Simulation summary

According to DFT (PBEsol), Cr2AlB in P63/mmc (+1.6% uniaxial strain along [11-20], other dimensions held) has an electronic density of states near the Fermi level (within about 0.2 eV) of 0.889 states/eV per atom, a strain energy Es of 2.715 meV atom⁻¹ and a uniaxial tensile stress (negative in compression) of 4.826 GPa. According to BEEF-vdW, trigonal WNiTe in P3m1 has an electronic density of states near the Fermi level (within about 0.2 eV) of 0.797 states/eV per atom, an avg. Fermi velocity vF of 2.560 10⁵ m/s, a Hill shear modulus of 35.35 GPa, a VRH-averaged elastic modulus E of 94.30 GPa, a second-order elastic constant C11 of 160.8 GPa and a second-order elastic constant C12 of 53.26 GPa. At the optB88-vdW level, monoclinic W2NbS4Te2 in Cm (pressure: 3 GPa) shows an electronic density of states near the Fermi level (within about 0.2 eV) of 0.422 states/eV per atom. At the HISS level, orthorhombic Mo3HfCN3 in Amm2 shows an electronic density of states near the Fermi level (within about 0.2 eV) of 0.308 states/eV per atom. According to OFR2, tetragonal CrTa3 in P4/mmm has an electronic density of states near the Fermi level (within about 0.2 eV) of 1.299 states/eV per atom and an avg. Fermi velocity vF of 4.567 10⁵ m/s. According to DFT (r2SCAN), orthorhombic Zr3MgN in Pmmm has an electronic density of states near the Fermi level (within about 0.2 eV) of 0.500 states/eV per atom, an orientationally averaged unscreened plasma frequency of 3.325 eV and a mean ρ0 × λ over crystal directions of 19.28 10⁻¹⁶ Ω m². According to DFT (PBEsol), tetragonal ordered CdS0.5Se0.5 in I41/amd has an electronic density of states near the Fermi level (within about 0.2 eV) of 0.237 states/eV per atom. According to DFT (LDA), orthorhombic TaHf3N4 in Pmm2 (ε = +2.25% along [100], all other strain components zero) has an electronic density of states near the Fermi level (within about 0.2 eV) of 0.320 states/eV per atom. According to HSE03, AuSn2 in C2/c has an electronic density of states near the Fermi level (within about 0.2 eV) of 0.383 states/eV per atom. At the DFT (LDA) level, hexagonal GaPdO2 in P63/mmc shows an electronic density of states near the Fermi level (within about 0.2 eV) of 0.131 states/eV per atom. At the DFT (PBEsol) level, ScAu5 in P4/mmm shows an electronic density of states near the Fermi level (within about 0.2 eV) of 0.383 states/eV per atom, an orientationally averaged unscreened plasma frequency of 5.324 eV, an intraband plasma frequency ωp (E ∥ ab) of 5.686 eV, a Drude plasma energy ħω_p along the c axis of 4.515 eV, a mean ρ0 × λ over crystal directions of 12.72 10⁻¹⁶ Ω m² and an ab-plane ρ × λ of 11.91 10⁻¹⁶ Ω m². According to hybrid DFT (HSE06), orthorhombic In2Ir2B in Immm (pressure: 3 GPa) has an electronic density of states near the Fermi level (within about 0.2 eV) of 0.265 states/eV per atom. According to DFT (PBEsol), tetragonal Ti2Zr3Zn in P4/mmm has an electronic density of states near the Fermi level (within about 0.2 eV) of 1.303 states/eV per atom, a Hill shear modulus of 32.31 GPa, a VRH-averaged elastic modulus E of 87.80 GPa, a second-order elastic constant C11 of 143.5 GPa, a second-order elastic constant C12 of 64.20 GPa and a second-order elastic constant C13 of 98.71 GPa. According to DFT (PBEsol), trigonal ordered Ba0.5Sr0.5CuGa in P-3m1 has an electronic density of states near the Fermi level (within about 0.2 eV) of 0.899 states/eV per atom, an orientationally averaged unscreened plasma frequency of 4.689 eV, an intraband plasma frequency ωp (E ∥ ab) of 5.184 eV, a mean ρ0 × λ over crystal directions of 12.71 10⁻¹⁶ Ω m², an ab-plane ρ × λ of 10.83 10⁻¹⁶ Ω m² and a (ρλ)_c of 19.43 10⁻¹⁶ Ω m². At the hybrid DFT (HSE06) level, tetragonal AgCa2Ba in P4/mmm shows an electronic density of states near the Fermi level (within about 0.2 eV) of 0.902 states/eV per atom, an avg. Fermi velocity vF of 3.304 10⁵ m/s, a Hill shear modulus of 8.83 GPa, a VRH-averaged elastic modulus E of 22.58 GPa, a second-order elastic constant C11 of 37.66 GPa and a second-order elastic constant C12 of 2.38 GPa. At the DFT (LDA) level, cubic SnCo2Mn in Fm-3m (+1.12% [110]/[001] shear strain) shows an electronic density of states near the Fermi level (within about 0.2 eV) of 0.344 states/eV per atom, an avg. Fermi velocity vF of 5.026 10⁵ m/s, a spin polarization around the Fermi energy of 67.65 %, a maximum local spin moment of 2.994 Bohr magnetons, a strain energy Es of 0.593 meV atom⁻¹ and a shear stress of 1.356 GPa. Measurements on unstrained SnCo2Mn (L2_1, Fm-3m) find an ordered moment of 4 μB (for Mn). According to DFT (PBEsol), hexagonal CoIrNb in P63/mmc (ε = +3.6% along [11-20], all other strain components zero) has an electronic density of states near the Fermi level (within about 0.2 eV) of 0.814 states/eV per atom, a strain energy Es of 24.68 meV atom⁻¹ and a uniaxial tensile stress (negative in compression) of 15.45 GPa. At the DFT (LDA) level, tetragonal NiMo2Ti3 in P4/mmm shows an electronic density of states near the Fermi level (within about 0.2 eV) of 0.983 states/eV per atom. At the SCAN level, tetragonal PdTa in P4/nmm (ε_[100] = +1.6%, uniaxial) shows an electronic density of states near the Fermi level (within about 0.2 eV) of 0.506 states/eV per atom, an avg. Fermi velocity vF of 4.887 10⁵ m/s, a strain energy Es of 1.165 meV atom⁻¹ and a uniaxial tensile stress (negative in compression) of 1.509 GPa. According to LDA (VWN), tetragonal In6Ir in P4/mmm ((110) plane strained biaxially by +3%) has an electronic density of states near the Fermi level (within about 0.2 eV) of 0.488 states/eV per atom. According to HSEsol, hexagonal tantalum digermanide (TaGe2) in P6222 (+1.5% [0001]/[1-100] shear strain) has an electronic density of states near the Fermi level (within about 0.2 eV) of 0.305 states/eV per atom, a strain energy Es of 1.350 meV atom⁻¹ and a shear stress of 1.841 GPa. According to WC, trigonal Cu3YSb2 in P-3m1 has an electronic density of states near the Fermi level (within about 0.2 eV) of 0.128 states/eV per atom. According to r2SCAN+D3(BJ), rhombohedral Ag4SrP2 in R-3m has an electronic density of states near the Fermi level (within about 0.2 eV) of 0.075 states/eV per atom. At the DFT (PBEsol) level, orthorhombic Ag2GeTe3 in Imm2 (at the lattice parameters of Ag2SiTe3) shows an electronic density of states near the Fermi level (within about 0.2 eV) of 0.198 states/eV per atom. According to optPBE-vdW, trigonal V2Nb2CN3 in P3m1 has an electronic density of states near the Fermi level (within about 0.2 eV) of 0.549 states/eV per atom. At the DFT (PBEsol) level, tetragonal InCuTiZr in P4mm shows an electronic density of states near the Fermi level (within about 0.2 eV) of 0.860 states/eV per atom, a Hill shear modulus of 46.85 GPa, a VRH-averaged elastic modulus E of 124.2 GPa, a second-order elastic constant C11 of 164.1 GPa, a second-order elastic constant C12 of 80.41 GPa and a second-order elastic constant C13 of 106.4 GPa. At the DFT (LDA) level, La2PSe in P4/mmm (on the lattice of La2AsSe) shows an electronic density of states near the Fermi level (within about 0.2 eV) of 0.339 states/eV per atom and an avg. Fermi velocity vF of 7.609 10⁵ m/s. At the DFT (r2SCAN) level, rhombohedral AuLa2Ca in R-3m shows an electronic density of states near the Fermi level (within about 0.2 eV) of 1.278 states/eV per atom and an avg. Fermi velocity vF of 2.156 10⁵ m/s. At the DFT (LDA) level, CaPtPb2O6 in Cmmm (remark: doubtful: the average over energy may be far from the value at the Fermi level itself, and can even change the other way) shows an electronic density of states near the Fermi level (within about 0.2 eV) of 0.308 states/eV per atom. At the DFT (PBEsol) level, La2AgAl7 in P4mm (remark: doubtful: the average over energy may be far from the value at the Fermi level itself, and can even change the other way) shows an electronic density of states near the Fermi level (within about 0.2 eV) of 0.381 states/eV per atom. According to N12, rhombohedral AgZn3Ba2 in R-3m has an electronic density of states near the Fermi level (within about 0.2 eV) of 0.884 states/eV per atom. At the r2SCAN+rVV10 level, NbNi2 in Immm (+3.6% biaxial strain in the (001) plane) shows an electronic density of states near the Fermi level (within about 0.2 eV) of 0.697 states/eV per atom, an avg. Fermi velocity vF of 3.725 10⁵ m/s, a strain energy Es of 35.18 meV atom⁻¹ and an average in-plane normal stress (+ tensile, − compressive) of 11.82 GPa.